First-principles data

amorphous Ga-Zn mixed oxide with a molar Ga-to-Zn ratio of 2:1, O atom (neighbours Ga at 1.91 Å (which has 4 O), Ga at 1.97 Å (4 O), Ga at 2.09 Å (5 O), Zn at 2.25 Å (4 O); 2.0 Å from the defect) at an O vacancy (charge +2; the missing O was bonded to 2 Ga and 1 Zn; nearest metals Zn at 1.9 Å, Ga at 1.9 Å, Ga at 3.0 Å, Zn at 3.3 Å and Ga at 3.5 Å) by r2SCAN with half a core hole (remark: such values missed their lab check; a learned potential made the glass) -> chemical shift of the O K absorption edge onset vs. the same atom with the defect absent -0.92 eV, O K-edge XAS spectral centroid relative to that of the same atom in the absence of the defect -0.75 eV
amorphous form of In2O3, O atom (neighbours In at 2.11 Å (which has 5 O), In at 2.14 Å (5 O), In at 2.33 Å (6 O), In at 2.39 Å (6 O); 2.53 Å from the defect) at an O vacancy (charge +2; the missing O was bonded to 3 In; nearest metals In at 2.3 Å, In at 2.3 Å, In at 2.6 Å, In at 3.0 Å and In at 3.5 Å) by r2SCAN with a full core hole (remark: such values missed their lab check; a learned potential made the glass; includes a lasting rearrangement of the glass) -> chemical shift of the O K absorption edge onset vs. the same atom with the defect absent -0.60 eV, O K-edge XAS spectral centroid relative to that of the same atom in the absence of the defect 0.09 eV
amorphous oxide with a metal composition of In:Ga:Zn = 1:1:2, O atom (neighbours Zn at 1.89 Å (which has 4 O), Zn at 1.96 Å (4 O), In at 2.14 Å (5 O); 2.31 Å from the defect) at an O vacancy (charge +2; the missing O was bonded to 2 In and 2 Zn; nearest metals Zn at 2.3 Å, In at 2.3 Å, In at 2.3 Å, Zn at 2.8 Å and Zn at 3.2 Å) by LAK with a full core hole on r2SCAN geometries (remark: such values missed their lab check; a learned potential made the glass) -> chemical shift of the O K absorption edge onset vs. the same atom with the defect absent -0.36 eV, O K-edge XAS spectral centroid relative to that of the same atom in the absence of the defect -0.02 eV
amorphous oxide with a metal composition of In:Ga:Zn = 1:3:2, O atom (neighbours Ga at 1.85 Å (which has 4 O), Ga at 1.88 Å (4 O), Zn at 1.96 Å (4 O); 3.54 Å from the defect) at an O vacancy (charge 0; the missing O was bonded to 1 Ga and 3 Zn; nearest metals Zn at 1.2 Å, Ga at 1.4 Å, Zn at 3.0 Å, Zn at 3.2 Å and Ga at 3.2 Å) by r2SCAN with a full core hole (remark: such values missed their lab check; a learned potential made the glass; includes a lasting rearrangement of the glass) -> chemical shift of the O K absorption edge onset vs. the same atom with the defect absent -0.10 eV, O K-edge XAS spectral centroid relative to that of the same atom in the absence of the defect 0.33 eV
amorphous In-Ga-Zn oxide (In:Ga:Zn = 2:1:3), O atom (of a hydroxyl; neighbours In at 2.12 Å (which has 4 O), In at 2.32 Å (5 O), In at 2.60 Å (6 O); H at 0.973 Å; 0.97 Å from the defect) at interstitial H (charge +1; as a hydroxyl; nearest metals In at 2.5 Å, In at 2.7 Å, In at 2.8 Å, Zn at 2.9 Å and Zn at 3.1 Å) by r2SCAN with half a core hole (remark: such values missed their lab check; a learned potential made the glass) -> chemical shift of the O K absorption edge onset vs. the same atom with the defect absent 2.25 eV, O K-edge XAS spectral centroid relative to that of the same atom in the absence of the defect 1.40 eV
amorphous In-Zn mixed oxide with a molar In-to-Zn ratio of 1:3, O atom (neighbours Zn at 1.81 Å (which has 3 O), Zn at 1.88 Å (4 O), Zn at 2.06 Å (4 O), Zn at 2.07 Å (4 O); 2.76 Å from the defect) at an O vacancy (charge +2; the missing O was bonded to 1 In and 3 Zn; nearest metals Zn at 2.4 Å, In at 2.4 Å, Zn at 2.5 Å, Zn at 2.7 Å and Zn at 2.9 Å) by r2SCAN with half a core hole (remark: such values missed their lab check; a learned potential made the glass) -> chemical shift of the O K absorption edge onset vs. the same atom with the defect absent -0.95 eV, O K-edge XAS spectral centroid relative to that of the same atom in the absence of the defect -0.17 eV
amorphous In-Ga-Zn oxide (In:Ga:Zn = 3:1:2), O atom (of a hydroxyl; neighbours Zn at 2.08 Å (which has 5 O), In at 2.16 Å (6 O); H at 0.976 Å; 0.98 Å from the defect) at interstitial H (charge +1; as a hydroxyl; nearest metals In at 2.4 Å, In at 2.4 Å, Ga at 2.4 Å, Zn at 2.6 Å and Zn at 3.2 Å) by r2SCAN with a full core hole (remark: such values missed their lab check; a learned potential made the glass) -> chemical shift of the O K absorption edge onset vs. the same atom with the defect absent 2.09 eV, O K-edge XAS spectral centroid relative to that of the same atom in the absence of the defect 0.65 eV
amorphous In-Ga oxide (In:Ga = 2:1), O atom (of a hydroxyl; neighbours In at 2.09 Å (which has 5 O), In at 2.14 Å (6 O), In at 2.55 Å (6 O); H at 0.992 Å; 0.99 Å from the defect) at interstitial H (charge +1; as a hydroxyl; nearest metals In at 2.5 Å, In at 2.5 Å, In at 2.8 Å, In at 3.0 Å and In at 3.1 Å) by LAK with a full core hole on r2SCAN geometries (remark: such values missed their lab check; a learned potential made the glass) -> chemical shift of the O K absorption edge onset vs. the same atom with the defect absent 2.20 eV, O K-edge XAS spectral centroid relative to that of the same atom in the absence of the defect 1.06 eV
amorphous Ga-Zn mixed oxide with a molar Ga-to-Zn ratio of 1:2, O atom (neighbours Ga at 1.96 Å (which has 4 O), Zn at 2.02 Å (4 O), Ga at 2.07 Å (4 O), Zn at 2.10 Å (4 O); 2.48 Å from the defect) at an O vacancy (charge +2; the missing O was bonded to 1 Ga and 3 Zn; nearest metals Ga at 2.1 Å, Zn at 2.3 Å, Zn at 2.4 Å, Zn at 2.5 Å and Zn at 3.2 Å) by r2SCAN with half a core hole (remark: such values missed their lab check; a learned potential made the glass) -> chemical shift of the O K absorption edge onset vs. the same atom with the defect absent -0.09 eV, O K-edge XAS spectral centroid relative to that of the same atom in the absence of the defect -0.29 eV
amorphous oxide with a metal composition of In:Ga:Zn = 3:2:1, O atom (neighbours Ga at 1.79 Å (which has 4 O), Zn at 1.99 Å (5 O), In at 2.17 Å (6 O); 3.92 Å from the defect) at an O vacancy (charge 0; the missing O was bonded to 2 In, 1 Ga and 1 Zn; nearest metals In at 1.7 Å, Ga at 1.8 Å, Zn at 2.2 Å, In at 2.4 Å and In at 3.4 Å) by LAK with a full core hole on r2SCAN geometries (remark: such values missed their lab check; a learned potential made the glass) -> chemical shift of the O K absorption edge onset vs. the same atom with the defect absent -0.41 eV, O K-edge XAS spectral centroid relative to that of the same atom in the absence of the defect 0.13 eV
amorphous In-Ga-Zn oxide (In:Ga:Zn = 1:4:1), O atom (neighbours Ga at 1.82 Å (which has 4 O), In at 2.17 Å (6 O), Ga at 2.24 Å (5 O); 3.92 Å from the defect) at an O vacancy (charge +2; the missing O was bonded to 2 Ga and 1 Zn; nearest metals Ga at 2.2 Å, Zn at 2.5 Å, Ga at 2.9 Å, Ga at 3.0 Å and Ga at 3.2 Å) by r2SCAN with half a core hole (remark: such values missed their lab check; a learned potential made the glass; includes a lasting rearrangement of the glass) -> chemical shift of the O K absorption edge onset vs. the same atom with the defect absent -1.32 eV, O K-edge XAS spectral centroid relative to that of the same atom in the absence of the defect -0.30 eV
amorphous In-Ga mixed oxide with a molar In-to-Ga ratio of 1:2, O atom (neighbours Ga at 1.85 Å (which has 4 O), Ga at 1.89 Å (4 O), Ga at 2.05 Å (5 O); 2.8 Å from the defect) at an O vacancy (charge +2; the missing O was bonded to 1 In and 2 Ga; nearest metals In at 2.1 Å, Ga at 2.2 Å, Ga at 2.4 Å, Ga at 3.0 Å and Ga at 3.7 Å) by r2SCAN with half a core hole (remark: such values missed their lab check; a learned potential made the glass; includes a lasting rearrangement of the glass) -> chemical shift of the O K absorption edge onset vs. the same atom with the defect absent 0.46 eV, O K-edge XAS spectral centroid relative to that of the same atom in the absence of the defect 0.17 eV